DFT results

bare TiN(100) surface, reaction MoF6 → MoF5* + F* at a full inhibitor layer of aniline (bound by aniline → C6H6N* + ½ H2; 4.5 per nm²), less one molecule per cell,, 1.78 nm² surface unit cell, gas-phase pressure of 10 Pa / transition-state theory on r2SCAN+rVV10 (remark: not checked against measurements; from a constrained structure, not a true saddle; the adsorbed precursor is ionized, so this holds only at about one per cell; the rate leaves out the wait in a deeper state, so may be far too fast; the top may be a constrained point on the way into the layer; with estimated vibrations) / log10 of net reaction events per site per second at 250 °C, disregarding competing reactions: 4.2 / log10 of net reaction events per site per second at 400 °C, disregarding competing reactions: 4.1 / log10 of net reaction events per site per second at 550 °C, disregarding competing reactions: 4.1
ring cleavage of surface-bound cyclo[CCCH₂CHCCCHCH₂] to give the open-chain species CCHCH₂CCCH₂CHC* on Ir(211) / harmonic transition-state theory on optB88-vdW//rev-vdW-DF2 (remark: the same calculation in rev-vdW-DF2 missed its lab check on barriers) / base-10 logarithm of the forward reaction rate constant in s⁻¹ at 200 °C: 3.6 / base-10 logarithm of the forward reaction rate constant in s⁻¹ at 300 °C: 5.3 / base-10 logarithm of the forward reaction rate constant in s⁻¹ at 400 °C: 6.6 / base-10 logarithm of the reverse reaction rate constant in s⁻¹ at 300 °C: 3.5
low-density a-InGaZnO₄ (ρ = 5.24 g/cm³), O atom (neighbours Ga at 1.81 Å (which has 3 O), Zn at 1.97 Å (4 O), Zn at 1.99 Å (4 O); 2.62 Å from the defect) at an O vacancy (charge +1; the missing O was bonded to 2 Ga and 1 Zn; nearest metals Ga at 1.8 Å, Ga at 1.8 Å, Zn at 2.2 Å, Ga at 3.2 Å and In at 3.4 Å) / LAK on r2SCAN geometries (remark: a learned potential made the glass; this form is never the stable one in HSE06) / s-like net spin within the atom's PAW radius: 0.007 electrons / p-orbital spin population in the atom's PAW sphere: 0.069 electrons
amorphous oxide of Ga and Zn in the atomic ratio 5:1, Ga atom (neighbours O at 1.87, 1.88, 1.98, 1.99 and 2.01 Å; nearest metal Ga at 2.71 Å; 4.67 Å from the defect) at an O vacancy holding one H (charge 0; as H on metal; the missing O was bonded to 3 Ga and 1 Zn; nearest metals Ga at 1.6 Å, Ga at 1.9 Å, Ga at 2.3 Å, Zn at 2.7 Å and Ga at 3.4 Å) / LAK on r2SCAN geometries (remark: a learned potential made the glass; this form is never the stable one in HSE06) / s-like net spin within the atom's PAW radius: 0.001 electrons / p-orbital spin population in the atom's PAW sphere: 0.001 electrons / d-orbital spin population in the atom's PAW sphere: 0.000 electrons
reaction RuO(chd)* → Ru(chd)* + O* on Ru(0001), chd: 1,3-cyclohexadiene / harmonic transition-state theory on rev-vdW-DF2 (remark: this method missed its lab check on barriers; the barrier may be far too high, as the path may not begin at the reactant's lowest pose) / base-10 logarithm of the forward reaction rate constant in s⁻¹ at 200 °C: 7.6 / base-10 logarithm of the forward reaction rate constant in s⁻¹ at 300 °C: 8.7 / base-10 logarithm of the forward reaction rate constant in s⁻¹ at 400 °C: 9.5 / log10 of the reverse rate coefficient in s⁻¹ per surface site at 300 °C, for unit coverages of the reacting species: 6.6
amorphous Ga-Zn oxide (Ga:Zn = 2:1), O vacancy (charge +2) / DFT-r2SCAN (remark: not checked against measurements; a learned potential made the glass; without the cell's charged background, about 0.2 eV higher per unit of positive charge; with the core hole its sign may differ; some sites include a lasting rearrangement of the glass) / initial-state O 1s binding energy shift (averaged over O atoms within 4 Å of the defect, relative to the same atoms in the defect-free structure, mean of 6 sites): 0.24 eV / initial-state O 1s binding energy shift (averaged over O atoms within 4 Å of the defect, relative to the same atoms in the defect-free structure, minimum of 6 sites): 0.08 eV / initial-state ΔEB(O 1s) (mean for the defect's O neighbors within 4 Å, referenced to the same atoms in the defect-free cell, highest of 6 sites): 0.44 eV
the gas-phase dissociative ionization e⁻ + HfCpF2 → HfF2⁺ + Cp + 2 e⁻ / ωB97M-V//ωB97X-D3(BJ) (remark: not checked against measurements) / reaction threshold energy from thermochemistry at 0 K: 12.03 eV
gaseous HfCl3(NEt2) / PBE0-D3(BJ) / d_min(Hf-Cl), central atom to ligand: 2.324 angstrom / longest center-to-ligand Hf-Cl distance: 2.337 angstrom / r(Hf-N) between the central atom and the ligand: 1.965 angstrom / q(Hf) of the central atom, IAO: 1.25 e / QTAIM charge on the central Hf: 2.42 e
gaseous Ti(SiH3)4⁻, doublet, anion of: tetrakis(silyl)titanium / ωB97X-D3(BJ) / central atom–ligand distance d(Ti–Si): 2.629 angstrom / min ∠Si-Ti-Si: 96 ° / max. bond angle Si-Ti-Si: 116 °
amorphous 2:1:1 indium-gallium-zinc oxide, O atom (bonded to 3 Ga at 1.86 to 1.97 Å), defect-free, melt-quenched sample 7 / HSE06 on r2SCAN geometries (remark: such values missed their lab check; a learned potential made the glass) / ¹⁷O NMR quadrupolar coupling parameter C_Q: 6.10 MHz
Pd3Tl2S2 (space group R-3m), r2SCAN structure / HSE06 + Boltzmann transport with a constant mean free path (remark: the same calculation in r2SCAN missed its lab check) / apparent charge-carrier density from the modulus of the mean Hall constant at 295 K: 0.900 ×10²² cm⁻³ / μH(295 K) per nm of mean free path: 2.64 cm²/(V s)
C54 TiSi2 (space group Fddd), vanadium (V, which isn't a vacancy) on Ti's site / DFT-r2SCAN (remark: not checked against measurements) / P_min, lowest principal value of the elastic dipole tensor Pij (P > 0 for expansion): -5.2 eV / middle principal value of the elastic dipole tensor Pij (positive = expands the crystal): -4.5 eV / elastic dipole tensor, max. principal value (> 0 for expansion): -3.9 eV
bare Co(0001), intact adsorbed HfCl4, coverage 1.19 per nm² / r2SCAN on r2SCAN+rVV10 geometries / electron work function (EWF) with adsorbate: 4.78 eV
the gas-phase reaction HfCl3(NEtMe) → HfCl3(NHMe) + C2H4 / CCSD(T)//PBE0-D3(BJ) (remark: not checked against measurements) / enthalpy of activation at 298 K (one step): 327.8 kJ/mol
TiAl (space group P4/mmm), O migration by the interstitial mechanism, in the fastest direction, nearly isotropic, under 1 bar of O2, as if the solution stayed dilute and no compound formed / r2SCAN + harmonic transition-state theory (remark: not checked against measurements; run without spin, though r2SCAN would give the crystal moments; a lower path may have been missed; reaching this path from the most stable site may cost more; beyond the dilute limit, so only a formal value) / log₁₀[Φ/(atoms m⁻¹ s⁻¹)] at 100 °C: 49.4 / log₁₀[Φ/(atoms m⁻¹ s⁻¹)] at 400 °C: 35.5 / log₁₀[Φ/(atoms m⁻¹ s⁻¹)] at 800 °C: 29.1
surface dissociation step Al(CH₃)Cl₂* + * → Al(CH₃)Cl* + Cl* on Al/Ni-terminated NiAl(110) / harmonic transition-state theory on RPBE//rev-vdW-DF2 / base-10 logarithm of the forward reaction rate constant in s⁻¹ at 200 °C: 7.4 / base-10 logarithm of the forward reaction rate constant in s⁻¹ at 300 °C: 8.4 / base-10 logarithm of the forward reaction rate constant in s⁻¹ at 400 °C: 9.1 / log10 of the reverse rate coefficient in s⁻¹ per surface site at 300 °C, for unit coverages of the reacting species: 11.0 / log10 of the reactive sticking coefficient at 300 °C: -3.7
dissociative ionization of gaseous IrF(CO) to IrF⁺ + CO + 2e⁻ by electron impact / B2GP-PLYP-D3(BJ)//ωB97X-D3(BJ) (remark: not checked against measurements) / reaction threshold energy from thermochemistry at 0 K: 12.39 eV
Al/F co-substituted tetragonal HfO₂ of space group P42/nmc, with Al on 6.25% of cation sites and F on 3.12% of anion sites, fully relaxed, single Hf₃₀Al₂O₆₂F₂ SQS / r2SCAN+rVV10 / density: 10.158 g/cc
cation–anion codoped Pca2₁ Hf₀.₅Zr₀.₅O₂ (Al on 12.5% of cation sites, F on 6.25% of anion sites), unstressed, one Hf₁₄Zr₁₄Al₄O₆₀F₄ SQS, uniform polarization inversion, SA-type oxygen displacement across the cation planes, Pbcm structure on the path / DFT-r2SCAN (remark: the same calculation in r2SCAN+rVV10 missed its lab check; a more distorted form of the stress-free polar phase is lower; real films switch at far lower fields) / homogeneous-switching coercive field from the path's steepest slope, forward: 23.3 MV/cm / homogeneous-switching coercive field from the path's steepest slope, backward: 16.6 MV/cm
lutetium molybdenum antimonide (Lu₆MoSb₂) (space group P6̄2m, No. 189), r2SCAN lattice parameters and atomic positions / DFT-r2SCAN (remark: without dispersion, so weakly bound layers or chains may lie too far apart) / ρ₀λ product along a (constant mean free path approximation): 85.8 ×10⁻¹⁶ Ω m² / c-axis ρ₀λ figure of merit in the constant-mean-free-path approximation: 198 ×10⁻¹⁶ Ω m² / resistivity scaling figure of merit ρλ (constant-λ approximation, from orientation-averaged σ): 106 ×10⁻¹⁶ Ω m²
aluminum nitride (AlN), interstitial carbon, defect charge -2, conc. 1E20 cm-3, w/o free-carrier scattering, directional avg. / HSE06 (partly with r2SCAN force constants) + T-matrix and Boltzmann transport (remark: the same calculation in r2SCAN missed its lab check on dopants that give free carriers; the defect's scattering is probably a little low; from a small supercell, whose images affect the defect strongly) / relative lowering of the 300 K lattice thermal conductivity: 59 % / added lattice thermal resistivity Δ(1/κL) at 300 K: 4.3 m K/kW
low quartz (SiO₂), substitutional nitrogen impurity at the oxygen site complexed with a substitutional aluminum impurity at the silicon site, charge +1, spin 1/2, about C1 symmetry, nucleus: Si with 4 O at 1.59 to 1.65 Å, 4.19 Å from the atom with the most spin / DFT-HSE06 (remark: the isotropic part lacks core polarization) / isotropic ²⁹Si hyperfine parameter A_iso: -4.65 MHz / A_dip(²⁹Si) (A∥ = A_iso + 2A_dip): -0.60 MHz
Si dangling-bond defect of the N_2O≡Si type near the interface of Si₄O₅N₂ on Si(001), 4.1 Å into the amorphous Si4O5N2 from interface 1, total charge 0, reaction: Si-H + HF → Si-F + H2 / r2SCAN+rVV10 + transition-state theory with a kT/h prefactor (remark: one path at one site in one model; an end point may not be fully relaxed; more than one step, with one saddle converged; the products have a lower arrangement; not checked against measurements) / log10 kr (s⁻¹, ZPE-corrected, T = 125 °C): -11.9 / log10 kr (s⁻¹, ZPE-corrected, T = 400 °C): -1.5
one Al adatom on freestanding monolayer h-BN with a single V_B, in-plane lattice expanded by 2% biaxially / HSE06+rVV10 on r2SCAN+rVV10 geometries (remark: not checked against measurements; the saddle is unconfirmed; leaving the opening costs more) / barrier to cross the sheet from its landing position: 0.00 eV
(314̄0)-oriented 180° domain wall in BeO with the wurtzite structure, IDB* wall with one kink per 3.5 unit cells, moving by kink propagation, +4% biaxial strain in the basal plane / r2SCAN+rVV10 (remark: this method missed its lab check) / excess length normal to the domain wall: 3 pm
B3 (zinc blende) Al₀.₆₇Sc₀.₃₃N containing 6.25 at.% substitutional Mg (cation-site basis) and 2.08% compensating V_N (N-site basis), fully relaxed, single Al₂₉Sc₁₆Mg₃N₄₇ SQS / DFT-PBEsol (remark: not checked against measurements) / ΔE relative to wurtzite: 126.8 meV per formula unit
gas-phase reaction YCp2(hmds) → YCp2 + hmds, hmds: bis(trimethylsilyl)amido / ωB97M-V//PBE0-D3(BJ) (remark: not checked against measurements) / reaction enthalpy for bond cleavage at 298 K: 480.7 kJ/mol / Gibbs free energy of reaction at 298 K and 1 bar: 413 kJ/mol / Gibbs free energy of reaction at 500 K and 1 bar: 364 kJ/mol / Gibbs free energy of reaction at 700 K and 1 bar: 317 kJ/mol
amorphous In-Ga-Zn oxide (In:Ga:Zn = 3:1:2), In atom (bonded to 6 O at 2.09 to 2.32 Å), defect-free, quenched sample 5 / r2SCAN with semicore states (remark: such values missed their lab check, which had only other elements; a learned potential made the glass) / ¹¹⁵In quadrupolar coupling constant C_Q: -272 MHz
iridium oxide (IrO₂) (space group P4₂/mnm, No. 136), substitutional aluminum impurity at the iridium site / DFT-r2SCAN / partial charge on aluminum from Bader analysis: 2.60 e / magnetic moment on the Al atom: 0.0 μB / defect relaxation volume: -5.2 Å³ / shortest aluminum-oxygen distance: 1.92 angstrom
polar orthorhombic (Pca21) ZrO₂ with Mg on 3.12% of the cation sites and compensating vacancies on 1.56% of the O sites, epitaxially strained to the (111) plane of the polar phase at +2% biaxial strain, in its own lowest-energy orientation, single Zr₃₁MgO₆₃ SQS / r2SCAN+rVV10 (remark: not checked against measurements) / shortest cell edge in the pseudocubic setting: 5.103 angstrom / intermediate axis length of the pseudocubic unit cell: 5.121 angstrom / largest pseudocubic lattice parameter: 5.311 angstrom
anatase TiO₂ supercell of 8 formula units with 2 Ti replaced by Al and 1 O vacancy, lowest arrangement found, (001) film at +2% biaxial strain, space group P-1, the ideal anatase cell's axes a ≤ b / PBEsol on r2SCAN+rVV10 geometries (remark: not checked against measurements) / avg. Al Born effective charge (BEC, aa component): 3.45 e / average Born dynamical charge of Al along b: 2.79 e / mean Z*cc(Al): 3.66 e / avg. Ti Born effective charge (BEC, aa component): 5.15 e / average Born dynamical charge of Ti along b: 5.10 e / mean Z*cc(Ti): 4.93 e
PtF₅* -> PtF₄* + F* on PtSi(011) with Si termination, in the b < a < c setting / rev-vdW-DF2 (remark: this method puts whole depositions too far uphill) / reaction energy with each species adsorbed separately: -3.00 eV